{"formula": "a regular Si-O bond near the interface of amorphous SiO2 on amorphous InGaZnO4 (model 2)", "case": "2.1 Å into the amorphous SiO2 from interface 1, total charge 0, reaction: Si-O + a free H atom → Si• + H-O", "xc": "r²SCAN", "remark": "one path at one site in one model; an end point may not be fully relaxed; a higher saddle may be missing; more than one step, with one saddle converged; not checked against measurements", "Ea,fwd [eV]": 0.81}
{"formula": "the gas-phase dissociative electron attachment e⁻ + GeHMe3 → GeMe3 + H⁻", "xc": "ωB97M-V//ωB97X-D3(BJ)", "remark": "not checked against measurements", "thermochemical threshold Eth(0 K) [eV]": 2.85}
{"formula": "clean (110) facet of W", "case": "reaction Hf(NMe2)4 → C8H23HfN4* + H* (by C-H scission; Hf(NMe2)4 = tetrakis(dimethylamido)hafnium) at a full inhibitor layer of 3-hexyne (bound by hexyne → C6H9* + ½ H2; 3.4 per nm²), lateral cell area 1.48 nm², under 10 Pa of gas", "xc": "transition-state theory on r2SCAN+rVV10", "remark": "not checked against measurements; an unconfirmed saddle; with estimated vibrations", "Arrhenius activation energy of the reaction from the adsorbed state at 250 °C [eV]": 1.59, "log10 of the first-order pre-exponential factor for reaction of the adsorbed species in s⁻¹ at 250 °C": 8.5, "log10 of the forward rate constant from the adsorbed state (s⁻¹) at 250 °C": -6.8, "log10 of the fraction of impinging molecules that react at 250 °C": -19.9}
{"formula": "Br-covered Al(111) (3.6 Br atoms per nm² on the terrace)", "case": "etch step *AlBr + *Br → AlBr2(g) (the Al is an adatom, and takes Br from the terrace), periodic surface cell, 1.10 nm² in area", "xc": "r2SCAN+rVV10", "remark": "another form of the site takes a further ligand with no barrier; the open-shell product is less sure", "ΔE_ZPE for the reaction to the separated products [eV]": -0.01}
{"formula": "GaN (wurtzite), Gd content 16.7% of cation sites", "case": "(0001) layer under equibiaxial strain of +1%, one Ga₄₀Gd₈N₄₈ special quasi-random cell, domain-wall-free polarity inversion through the h-BN-like layered structure", "xc": "DFT-LDA", "remark": "the same calculation in r2SCAN+rVV10 missed its lab check; real films switch at far lower fields", "intrinsic coercive field for forward switching, from the steepest slope of the energy path [MV/cm]": 34.6, "intrinsic coercive field from the maximum slope of the switching path, backward [MV/cm]": 34.8}
{"formula": "amorphous InGaZnO_x (In/Ga/Zn molar ratio 3/1/1)", "case": "O atom (bonded to 2 In and 1 Zn; 3.64 Å from the defect) at interstitial H (charge -1; as H on metal; nearest metals In at 1.8 Å, Zn at 1.9 Å, Ga at 2.7 Å, In at 2.9 Å and In at 3.3 Å)", "xc": "r²SCAN", "remark": "such values missed their lab check; a learned potential made the glass; usually not the lowest form at this charge", "C_Q(¹⁷O) [MHz]": 4.58, "asymmetry parameter η of the electric field gradient tensor": 0.73}
{"formula": "α-GaN", "case": "vacancy on N's site, +3 charge state, 1 × 10²⁰ defects per cm³, at 300 K within the relaxation time approximation, excluding scattering by free carriers", "xc": "HSE06 (partly with r2SCAN force constants) + T-matrix and Boltzmann transport", "remark": "the same calculation in r2SCAN missed its lab check on dopants that give free carriers; the defect's scattering is probably a little low; a lower structure may have been missed; this charge state may not be the stable one", "ν at 50% cumulative κL [THz]": 1.8, "MFP below which phonons contribute 50% of the lattice thermal conductivity [nm]": 830}
{"formula": "elementary step CH₃N* + * → CH₃* + N* on Ru(101̄5)", "xc": "optB88-vdW//rev-vdW-DF2", "remark": "not checked against measurements", "reaction energy for separately adsorbed reactants and products [eV]": -0.45}
{"formula": "acetic acid adsorbed on θ-TaN(0001), with a full layer of NH in the places of the next N", "case": "coverage 1.12 per nm², intact", "xc": "r2SCAN+rVV10", "remark": "an idealized termination", "sum of the net atomic Bader charges over the adsorbate [e]": -0.04, "Φ(with adsorbate) − Φ(without adsorbate) [eV]": -0.07}
{"formula": "amorphous In-Ga-Zn oxide (In:Ga:Zn = 1:2:1)", "case": "O atom (bonded to 2 Ga and 1 Zn; 3.39 Å from the defect) at an O vacancy (charge +2; the missing O was bonded to 3 Ga; nearest metals Ga at 2.5 Å, Ga at 2.7 Å, Ga at 3.3 Å, Zn at 3.3 Å and Zn at 3.4 Å)", "xc": "HSE06 on r2SCAN geometries", "remark": "such values missed their lab check; a learned potential made the glass; includes a lasting rearrangement of the glass", "C_Q(¹⁷O) [MHz]": 4.86}
{"formula": "asymmetric 101° grain boundary (-1 -2 0)/(0 2 1) in C49 ZrSi2", "xc": "r²SCAN", "excess volume per unit area [Å]": 0.29, "minimum Si–Si separation [Å]": 2.28, "nearest-neighbour Si–Zr spacing (minimum) [Å]": 2.59, "minimum Zr–Zr separation [Å]": 3.30}
{"formula": "pyridine adsorbed on chlorinated monoclinic HfO2(-111), with 2.3 terminal Cl and 6.9 bridging Cl per nm²", "case": "associative (non-dissociative) adsorption at 0.76 nm⁻²", "xc": "RPBE-D3//r2SCAN+rVV10", "remark": "not checked against measurements", "E_ads (negative for stable adsorption) [eV]": -0.44}
{"formula": "amorphous InGaZnO4 with 6.9 OH per nm²", "case": "reaction O-H* + O-ZnEt* → (O)2Zn* + C2H6 (later ligand exchange; following O-H* + ZnEt2 → O-ZnEt* + C2H6; the grafted Zn is bonded to two O of the surface), 1.16 nm² cell", "xc": "RPBE//r2SCAN+rVV10", "remark": "not checked against measurements; may be largely strain; one patch of a glass that a learned potential made", "reaction energy to the separated products [eV]": 0.76, "reaction energy to the adsorbed products, before desorption [eV]": 0.80, "energy of desorption of the gaseous product [eV]": -0.04}
{"formula": "one Sn atom on free-standing monolayer 1H-MoS2 with Nb in place of one Mo", "case": "where it lands, in a periodic sheet of 81 atoms", "xc": "HSE06+rVV10 on r2SCAN+rVV10 geometries", "highest occupied eigenvalue aligned to the electrostatic vacuum potential on the atom's side [eV]": -4.93, "E_LUMO − E_vac (atom side) [eV]": -3.88}
{"formula": "bcc Mo(110) / Pmmn Cu3Al(100) junction", "case": "bottom-to-top order, 10:3 surface-cell match, maximum strain 1.1%, 5° twist between close-packed rows of successive crystals", "xc": "RPBE", "remark": "the same calculation in r2SCAN missed its lab check; an idealized interface", "adhesion work of Cu₃Al atop Mo [J m-2]": 2.99}
{"formula": "ZrCl₄/C54-TiSi₂(001) adsorption system with a bare substrate", "case": "associative (non-dissociative) adsorption at 0.64 nm⁻²", "xc": "r2SCAN+rVV10", "remark": "partly dissociated, with a bond stretched by over 18%; the thin slab distorts; the surface is metastable, as it has a lower form", "shortest Zr-Ti bond length between adsorbate and surface [Å]": 3.16, "shortest Cl-Ti bond length between adsorbate and surface [Å]": 2.45, "shortest Zr-Si bond length between adsorbate and surface [Å]": 2.58, "largest Δr(Zr–Cl) upon adsorption [Å]": 0.449}
{"formula": "α-cristobalite SiO2(101) with 4.9 single silanols per nm²", "case": "ordered monolayer of the aminosilane C8H21NSi (O-H* + R-SiMe2(NMe2) → O-SiMe2R* + HNMe2, R = butyl), 2.45 molecules per nm², 2 per cell", "xc": "rev-vdW-DF2", "remark": "not checked against measurements", "per-molecule reaction energy ΔEr (from the uncoated surface and gaseous reactant, ΔEr < 0 favorable) [eV]": -1.04, "area-normalized reaction energy with respect to the uncoated substrate and the vapor (negative values favorable) [eV/nm²]": -2.5}
{"formula": "YNi₃Ga₂", "sg": "P6/mmm, hexagonal", "case": "DFT-r2SCAN optimised crystal structure", "xc": "GGA-PBEsol", "mean Fermi velocity vF [×10⁵ m/s]": 4.58}
{"formula": "ZnS", "sg": "F4̄3m, cubic", "case": "intrinsic stacking fault on (111)", "xc": "HSE06 on r2SCAN geometries", "electron potential-energy step across the fault, towards the cation face [eV]": 0.029}
{"formula": "zinc-blende InSb", "sg": "F-43m", "case": "Na on In's site", "xc": "HSE", "remark": "a further charge may be stable; this method missed its lab check", "highest stable charge state [e]": 0.00}
{"formula": "gas-phase ion-pair dissociation e⁻ + BH(PH₃) → B(PH₃)⁺ + H⁻ + e⁻", "xc": "ωB97M-V//ωB97X-D3(BJ)", "remark": "not checked against measurements", "thermochemical threshold Eth(0 K) [eV]": 9.82}
{"formula": "gas-phase reaction Ru(chd)(CO)2 + SiH3OH → RuH(OSiH3)(chd)(CO)2", "case": "second reactant: a molecular model of a lone silanol, in its smallest model; surface modeled: silica; chd: 1,3-cyclohexadiene", "xc": "transition-state theory with Eckart tunneling on PBE0-D3(BJ)//ωB97X-D3(BJ)", "remark": "not checked against measurements", "log₁₀[k∞(100 °C)/(cm³ molec⁻¹ s⁻¹)]": -26.5, "log₁₀[k∞(200 °C)/(cm³ molec⁻¹ s⁻¹)]": -24.2, "log₁₀[k∞(300 °C)/(cm³ molec⁻¹ s⁻¹)]": -22.7, "log₁₀[k∞(400 °C)/(cm³ molec⁻¹ s⁻¹)]": -21.5}
{"formula": "gaseous GaH3(NH3)", "case": "name: amminetrihydridogallium", "xc": "ωB97M-V//ωB97X-D3(BJ)", "remark": "not checked against measurements", "first vertical ionization energy [eV]": 10.02, "adiabatic ionization potential (cation consists of loosely bound fragments) [eV]": 8.55}
{"formula": "gaseous SnCl2(PMe3)", "case": "name: dichloro(trimethylphosphine)tin", "xc": "ωB97M-V without VV10//ωB97X-D3(BJ)", "remark": "not checked against measurements", "average static electronic dipole polarizability [Å³]": 20.6}